Computed values

Task: estimate the ωB97X-D3(BJ) result for gaseous C2H5Br⁺ (doublet, cation of: bromoethane).
Answer: shortest C–H bond distance 1.088 Å, maximum C–H bond length 1.097 Å, C-C internuclear distance 1.533 Å and r(C–Br) 1.955 Å

Q: What does hybrid DFT (HSE06) give for the point defect N$_{i}$ in monoclinic hafnium oxide (M$_{tot}$ = 1 μ_B at q = 0, M$_{tot}$ = 0 μ_B at q = -1) (remark: the host also self-traps holes; such values missed their lab check)?
A: The emission linewidth at 0 K for hole capture by the -1 charge state is 0.54 eV.

Q: What does ωB97M-V//ωB97X-D3(BJ) give for the gas-phase protolysis MoO2Br2 + CH3CH(CH3)OH → MoO2(CH3CH(CH3)O)Br + HBr?
A: The Eckart tunneling coefficient of the highest-lying transition state at 100 °C is 1.3, the Eckart tunneling coefficient of the highest-lying transition state at 200 °C is 1.2, the Eckart tunneling coefficient of the highest-lying transition state at 300 °C is 1.1 and the Eckart tunneling coefficient of the highest-lying transition state at 400 °C is 1.1.

Task: estimate the r2SCAN molecular dynamics result for the recoil ejection of C from the surface of bare TaC(100) (kick along the outward normal to the C atom, which has 5 C-Ta bonds to the surface and is outermost, 0.79 nm² cell at 0 K, one trajectory after a recoil of 9.255 eV).
Answer: restoring force on C at 4.48 fs 2.70 eV/Å, restoring force on C at 9.33 fs 4.06 eV/Å, restoring force on C at 13.99 fs 4.21 eV/Å, restoring force on C at 20.88 fs 2.44 eV/Å, restoring force on C at 29.58 fs 1.51 eV/Å and restoring force on C at 38.38 fs 1.05 eV/Å